Calculations on ZnHfTa2O8 in P2 with PBE yield a volume of 11.9 Å^3/atom.